formula & symmetry & theory & remark & transverse speed of sound in a polycrystal [km/s] & elastic Debye temperature [K] \\
\hline
Zn4SiGe3N8 & P1 & PET-MAD-S 1.6 (machine-learned potential) & - & 3.886 & 569.3 \\
Fe8CN & Fm-3m & MACE-MPA-0 (machine-learned potential) & - & 3.632 & 548.5 \\
Sr4H4BrCl3 & I4mm & PET-OMat-S (machine-learned potential) & - & 2.471 & 297.6 \\
Pt2Pd2AlZn3 & Fmm2 & SevenNet-0 (machine-learned potential) & doubtful: it relaxed to a cell whose proportions differ from the given one's by over 8% & 1.073 & 148.7 \\